DFT results

Calculations on the point defect Mo_B in zinc-blende boron phosphide [F-43m, no. 216] (defect conc. 1E20/cm3, q = +1, 2 unpaired e⁻, excl. free-carrier scattering) with HSE06 (partly with r²SCAN force constants) + T-matrix and Boltzmann transport (remark: the same calculation in r2SCAN missed its lab check on dopants that give free carriers; leaves out scattering by the defect's spin or reorientation; from a small supercell, whose images affect the defect strongly) yield a lattice thermal conductivity at room temperature with a boundary scattering length of 20 nm of 25.8 W m-1 K-1, a lattice thermal conductivity at room temperature with a boundary scattering length of 100 nm of 53.7 W m-1 K-1 and a lattice thermal conductivity at room temperature with a boundary scattering length of 1000 nm of 82.6 W m-1 K-1. With r²SCAN+rVV10, we obtain for a lone iridium (Ir) atom on free-standing pristine monolayer 1H-MoS2, lattice stretched 4% in both in-plane directions (remark: not checked against measurements) an energy barrier for passing through the monolayer from its lowest-energy site of 1.35 eV. Calculations on gaseous C2H5Br (name: bromoethane) with r²SCAN-D4//ωB97X-D3(BJ) (remark: this method's mean absolute error is over its lab check's limit) yield a VIE of 10.11 eV. Calculations on H2S adsorbed on the Pt(111)(2×2)-O surface with O in fcc hollows at 1/4 ML (non-dissociative adsorption, θ = 0.94 nm⁻²) with r²SCAN+rVV10 yield a surface distortion energy of 0.10 eV, a molecular deformation energy on adsorption of 0.01 eV, an interaction energy between the deformed adsorbate and the deformed surface of -1.36 eV, an adsorption energy contribution from nonlocal vdW correlation of -0.27 eV, a change in zero-point energy upon adsorption of 0.10 eV and a maximum harmonic frequency of the adsorbate of 2579 cm⁻¹. With harmonic transition-state theory on rev-vdW-DF2, we obtain for C2H2* → CHC* + H* on Ru(10-11) (remark: this method missed its lab check on barriers) a base-10 logarithm of the forward reaction rate constant in s⁻¹ at 200 °C of 8.4, a base-10 logarithm of the forward reaction rate constant in s⁻¹ at 300 °C of 9.3, a base-10 logarithm of the forward reaction rate constant in s⁻¹ at 400 °C of 9.9, a base-10 logarithm of the per-site reverse rate constant in s⁻¹ at 300 °C and unit coverages of 5.8 and a log10 γ at 300 °C, γ = reaction probability per gas-surface collision of 0.0. With PBEsol on HSE06 geometries, we obtain for the point defect P_Al in alpha-alumina (charge +1, spin 1/2, about C3 symmetry, nucleus: Al with 6 O at 1.82 to 2.11 Å, 3.42 Å from the atom with the most spin, mean of 3 alike) (remark: this charge is never the stable one; the isotropic part lacks core polarization) an a_iso(²⁷Al) of 8.10 MHz and a ²⁷Al anisotropic hyperfine constant b (A∥ = a + 2b) of 0.84 MHz. With CCSD(T)//PBE0-D3(BJ), we obtain for the gas-phase reaction InH3(NMe3) → InH3 + NMe3 a bond dissociation enthalpy (BDE) at 298 K of 95.4 kJ/mol. With rev-vdW-DF2//r²SCAN+rVV10, we obtain for the reaction SiH3CH3(g) → SiH2CH3* + H* (dissociative adsorption) at neighbouring atoms of two dimers in one row (bare Si and bare Si) on unpassivated, adsorbate-free Si(001) surface, 2×1 (periodic surface cell, 2.36 nm²) (remark: not checked against measurements) a precursor-state adsorption energy before reaction (negative = bound) of -0.55 eV. With rev-vdW-DF2, we obtain for Al(N(CH3)2)(iPr-amd) adsorbed on Al/Co-terminated CoAl(110) (iPr-amd: N,N'-diisopropylacetamidinate) (remark: this method missed its lab check) a reaction energy to form it from solid aluminum and gaseous CH4, NH3 and H2 of 4.76 eV. With harmonic transition-state theory on RPBE//rev-vdW-DF2, we obtain for the dissociation step *CH2CC → *CH2C + *C on the Al-terminated (110) facet of Al3Ti (remark: the saddle has no imaginary mode on a rigid slab) a base-10 logarithm of the forward reaction rate constant in s⁻¹ at 200 °C of 0.5, a base-10 logarithm of the forward reaction rate constant in s⁻¹ at 300 °C of 2.7, a base-10 logarithm of the forward reaction rate constant in s⁻¹ at 400 °C of 4.1 and a base-10 logarithm of the per-site reverse rate constant in s⁻¹ at 300 °C and unit coverages of 8.5. Calculations on amorphous In2O3 containing an H_i defect (sample #6 (180 atoms), Fermi level at the CBM, relative to ½H2) with HISS (remark: a learned potential made the glass; not checked against measurements; includes a lasting rearrangement of the glass) yield a most-stable-site formation energy (charge -1, OH plus two adjacent trapped electrons) of 0.20 eV. Calculations on a substrate-free ZrO2 film 5 cation layers thick, cut parallel to the (-111) plane of the monoclinic P21/c crystal (NH3 coverage of 3 per 44 Å² on each side) with r²SCAN+rVV10 (remark: not checked against measurements; sensitive to the arrangement of H; the k-mesh can miss a band edge) yield an electron affinity (EA) based on the bulk conduction band edge, averaged over the top and bottom surfaces of 0.48 eV. With transition-state theory on optB88-vdW//r²SCAN+rVV10, we obtain for Mo(CO)6 adsorbed on a full inhibitor layer of butanoic acid (bound by nPrCOOH → C4H7O* + O* + ½ H2; 3.9 per nm²), less one molecule per cell, on bare Mo(110) (1.54 nm² cell) (remark: not checked against measurements; it binds more strongly between the inhibitors; rates may be too high at low temperature; with estimated vibrations) an activation energy of non-dissociative desorption at 250 °C (Arrhenius) of 0.83 eV, a base-10 logarithm of the rate constant for desorption of the intact molecule in s⁻¹ at 150 °C of 10.6 and a base-10 logarithm of the rate constant for desorption of the intact molecule in s⁻¹ at 250 °C of 12.5. With RPBE on rescaled rev-vdW-DF2 geometries, we obtain for Pd_Ir in Ir(111) (site depth 4.4 Å) (remark: the same calculation in rev-vdW-DF2 missed its lab check on pure metals) a substitution energy E_sub (Pd on the Ir site, elemental solid reference states) of 0.44 eV. Calculations on AlN(10-10), with one OH on each top Al and one H on each top N, after adsorbing 1.1 HCl per nm² (0.93 nm^2 surface supercell) with r²SCAN+rVV10 (remark: the starting surface has a lower form) yield a vacuum-level shift ΔE_vac from the unmodified surface, with the slab-interior potential as reference of 0.37 eV. Calculations on the point defect Hg_Ga in IGZO (InGaZnO4) [P2/m, no. 10] (no cation disorder, net spin moment per supercell 1 μB in charge state 0 and 0 μB in charge state -1) with HISS + one-dimensional multiphonon theory with HSE06 coupling (remark: such values missed their lab check badly, and real capture can be far faster) yield an electron trapping cross-section at room temperature, direct multiphonon mechanism, trap charge 0 before capture of 6.2e-21 cm². With r²SCAN with HSE06 band edges, we obtain for the point defect Er_Hf in t-hafnium oxide (Δμi = 0 for all elements, relative to the elemental phases) (remark: the guest's 4f shell is frozen; not checked against measurements) an E_form (EF at midgap) of 0.39 eV and an energetically most favorable charge state, Fermi level halfway between VBM and CBM of -1 e. Calculations on an O atom (bonded to C, and to Ti of the surface) of intact adsorbed CoCp(CO)2 on clean C54 TiSi2(001) surface (coverage = 0.64/nm2) with RPBE ΔSCF on r²SCAN+rVV10 geometries (remark: not checked against measurements; the thin slab distorts; the surface is metastable, as it has a lower form; at best metastable, as a reacted form is lower; a bond of the surface opens) yield a core-level O 1s binding-energy shift (relative to O bonded to C in gaseous CoCp(CO)2, after adding the adsorbate-free surface's work function) of -3.67 eV. Calculations on an In atom (bonded to 6 O; to 5 O without the defect; 3.14 Å from the defect) at interstitial H (charge +1; as a hydroxyl; nearest metals Ga at 2.5 Å, In at 2.6 Å, In at 2.6 Å, In at 2.9 Å and In at 2.9 Å) in amorphous In-Ga-O with In:Ga = 1:2 with HSE06 on r²SCAN geometries (remark: such values missed their lab check, which had only other elements; a learned potential made the glass; includes a lasting rearrangement of the glass) yield a ¹¹⁵In NMR quadrupolar coupling parameter C_Q of 117 MHz. Calculations on the etch step H2O2(g) → H2O (near the surface, with no covalent bond to it) + O (on the site's neighbour Si and a further Ge), with the surface's Si-Ge parted (the first reaction of H2O2 near the Si-Si back bond of (*Ge)(*GeH)(*Si)SiH) on (2×1) Si0.5Ge0.5(100) with one hydrogen atom chemisorbed on each atom of the surface dimers (at a site with one Si that starts bonded to Si at 2.36, Si at 2.36, Si at 2.39 and Ge at 2.41 Å, 1.22 nm² cell) with transition-state theory on HSE06-D3(BJ)//r²SCAN+rVV10 with a ωB97M-V cluster correction (remark: r2SCAN+rVV10 missed its lab check on barriers; another bond may react more easily; one random arrangement of the alloy) yield a log10 of the rate of passage through the TS in s⁻¹ per free site from the gas-phase reactant at 1 Torr and 25 °C of -14.9, a log10 of the rate of passage through the TS in s⁻¹ per free site from the gas-phase reactant at 1 Torr and 250 °C of -7.3, a log10 of the rate of passage through the TS in s⁻¹ per free site from the gas-phase reactant at 1 Torr and 600 °C of -3.0, a base-10 logarithm of the first-order rate constant in s⁻¹ for reaction of the adsorbed reactant at 25 °C of -9.1, a base-10 logarithm of the first-order rate constant in s⁻¹ for reaction of the adsorbed reactant at 250 °C of 0.2 and a base-10 logarithm of the first-order rate constant in s⁻¹ for reaction of the adsorbed reactant at 600 °C of 5.2. With ωB97M-V//ωB97X-D3(BJ), we obtain for the gas-phase dissociation c-C3F6O⁻ (rearranged) → C3F5O⁻ (SMILES FC(F)(F)[C]1OC1(F)F) + F (parent molecule: hexafluoropropylene oxide) (remark: not checked against measurements) a D(0 K) of 4.18 eV. With r²SCAN (VASP), we obtain for the P vacancy at the antiphase boundary on (110) in GaP [F-43m] (after sliding sideways from the ideal structure, charge +1, relative to its site in the bulk) (remark: not checked against measurements; the reference site may not be converged) a site energy at 1.0 Å from the fault center with 1 P and 3 Ga neighbors of -0.830 eV, a relative energy of the site adjacent to 4 gallium atoms at a distance of 2.9 Å from the middle of the fault of -0.359 eV, a relative energy of the site adjacent to 4 gallium atoms at a distance of 4.8 Å from the middle of the fault of -0.012 eV and a relative energy of the site adjacent to 4 gallium atoms at a distance of 6.8 Å from the middle of the fault of -0.115 eV. Calculations on the 180° wall between polar domains on the (11-20) plane of wurtzite Al0.500Mg0.250Zr0.250N (armchair polarity-inversion boundary, single sample of random alloy occupancy over 240 sites) with LDA on r²SCAN+rVV10 geometries (remark: not checked against measurements; the walls aren't all flat) yield a domain wall energy density of 167 mJ/m² and a mean barrier for uniform one-step translation of the domain wall without kinks or nuclei of 98 mJ/m². With HSE06 on r²SCAN geometries, we obtain for an O atom (bonded to 2 In and 2 Zn; 2.79 Å from the defect) at an O vacancy holding one H (charge -1; as H on metal; the missing O was bonded to 2 Ga and 1 Zn; nearest metals Zn at 1.7 Å, Ga at 1.8 Å, Ga at 2.6 Å, Zn at 2.9 Å and In at 3.2 Å) in amorphous indium gallium zinc oxide with an atomic ratio of In:Ga:Zn = 2:1:2 (remark: such values missed their lab check; a learned potential made the glass; it may ionize in a larger cell; metals trap two of the electrons, and in HSE06 such forms are almost never as stable as charge +1; includes a lasting rearrangement of the glass) a ¹⁷O QCC (C_Q) of -2.16 MHz.